Simulation summary

Within ωB97M-V/SMD//B3LYP-D4, H3O⁺-assisted cleavage of the Ge–N bond in GeF3-NH2 (a model cluster for the oxidized germanium nitride surface) by HF in water (3 further explicit waters, etchant at 1 mol/L, its parts already together, associative path) (remark: this method missed its lab check) is found to have an electronic energy of INT3 (adduct) relative to the separated reactants of -176.2 kJ mol⁻¹, an electronic energy of the fourth transition state relative to the separated reactants (Ge-N breaks and H transfer) of -74.9 kJ/mol and an electronic energy of the exit-channel complex relative to the separated-reactant asymptote of -195.7 kJ mol⁻¹.

the HO2⁻-mediated scission of Ti-N in TiF3-NHTi(OH)3 (oxidised-surface cluster model of Ti nitride) in water, without breaking the O-O bond of HO2⁻ (3 further explicit waters, etchant at 1 mol/L, a path on which the metal first binds the new group) was studied in ωB97M-V/SMD//B3LYP-D4 (remark: this method missed its lab check; includes the metal's uptake of water; the metal may hold too few waters; forms with a further bridge, which can be much lower, were left out), where its E_rel(Int3) vs. separated reactants, bond unbroken, new non-aqua group on the metal equals -257.1 kJ mol⁻¹, its electronic energy of the fourth transition state (Ti–N bond breaking) with respect to the isolated reactants equals -228.1 kJ mol⁻¹ and its electronic energy of the exit-channel complex relative to the separated-reactant asymptote equals -311.7 kJ mol⁻¹.